DFT results

According to OFR2, PdNiGe2Si2 (R-3m) (remark: doubtful: it includes the strain energy of another functional's geometry) has a formation energy per atom of -0.2 eV per atom. According to r²SCAN, CdAl4As4S (R3m) has a CBM effective mass of 0.34 mₑ.